Computed values

Q: What does GGA-PBEsol give for CoAg5Al (I4mm, #107)?
A: The calculated band gap is 0.00 eV.

Q: What does GGA-PBEsol give for ZrV2CrC4 (R3m, #160) (cell parameters taken from ZrNb2CrC4)?
A: The calculated band gap is 0.00 eV.

Q: What does TASK give for VRh7 (P-6m2)?
A: The calculated band gap is 0.00 eV.

Q: What does HSE give for ZrCo4Cu (F-43m) (spins parallel)?
A: The calculated band gap is 0.00 eV.